crystal; symmetry; system; functional; remark; result
monoclinic HfO2; P21/c; P on O's site, threefold O site, charge -1, P relaxed off the site, no free-carrier scattering, 1e20 defects/cm³, averaged over directions; HSE06 (partly with r2SCAN force constants) + T-matrix and Boltzmann transport; "the same calculation in r2SCAN missed its lab check on dopants that give free carriers; the defect's scattering is probably a little low; the host's anharmonic force constants fit less well than usual"; "phonon thermal conductivity at 300 K with mean free paths limited to 20 nm by boundary scattering 4.46 W/(m·K); phonon thermal conductivity at 300 K with mean free paths limited to 100 nm by boundary scattering 6.49 W/(m·K); phonon thermal conductivity at 300 K with mean free paths limited to 1000 nm by boundary scattering 8.87 W/(m·K)"
CCHCHCHCO* → CCHCHCHC* + O* on Ir(100); -; -; harmonic transition-state theory on rev-vdW-DF2; this method missed its lab check on barriers; "200 °C forward rate constant, log10(k/s⁻¹) 5.7; 300 °C forward rate constant, log10(k/s⁻¹) 6.9; 400 °C forward rate constant, log10(k/s⁻¹) 7.8; log10(k_rev/s⁻¹) at 300 °C, per site at unit coverages 6.8"
an adlayer of Cp on Al/Cu-terminated η2-CuAl(001) (axes b < c < a); -; 1.48 nm² cell; optB88-vdW//rev-vdW-DF2; not checked against measurements; E_f per adsorbate at 4.7 nm⁻² (average, referenced to CH4(g) and H2(g)) 5.47 eV
gas-phase ligand-exchange reaction TaH2F3 + SiH4 → TaH3F2 + SiH3F; -; -; transition-state theory with Eckart tunneling on r2SCAN-D4//ωB97X-D3(BJ); not checked against measurements; "log10 rate constant (cm3 molecule-1 s-1, 100 °C, high-P limit) -22.2; log10 rate constant (cm3 molecule-1 s-1, 200 °C, high-P limit) -20.3; log10 rate constant (cm3 molecule-1 s-1, 300 °C, high-P limit) -19.0; log10 rate constant (cm3 molecule-1 s-1, 400 °C, high-P limit) -18.1"
gaseous ScCl2(OiPr); -; name: dichloro(isopropoxo)scandium; CCSD(T)//ωB97X-D3(BJ); not checked against measurements; "vertical ionization potential 10.72 eV; adiabatic ionization potential 9.89 eV; vertical first electron affinity 0.91 eV; adiabatic electron affinity Eea 1.11 eV; anion vertical electron detachment energy (VEDE) 1.37 eV"
Ga DB backed by three N atoms near the GaN(0001)/Al2SiO5 interface; -; 0.9 Å into the GaN from interface 1, the Ga face, (0001), of GaN against Al2SiO5, total charge 0, reaction: Ga-H → bare Ga + H on a nearby anion; RPBE; "one path at one site in one model; the products have a lower arrangement; not checked against measurements"; "reverse activation energy 0.07 eV; energy change of the reaction (products minus reactants) 1.83 eV"
bilayer of GaSe-type GaInSe2 (Se-In-Ga-Se from the bottom) on ZrSe2 midway between AbC AccA and AbC BaaB stacking; -; stacking listed bottom to top, anions in uppercase, layers strained to a common in-plane lattice constant; HSE06-D3(BJ) on r2SCAN+rVV10 geometries; "not checked against measurements; sensitive to the layer spacing, which this method didn't relax"; energy relative to AbC AccA stacking 31.51 meV per unit cell
a bilayer of GaSe-type GaInS2 (S-Ga-In-S from the bottom) on HfSe2 in AbC AccA stacking; -; sites lettered from the bottom, anions in capitals, strained to a common lattice; optB86b-vdW; "not checked against measurements; sensitive to the choice of valence shells"; vdW gap d_vdW (atomic plane to atomic plane) 3.080 Å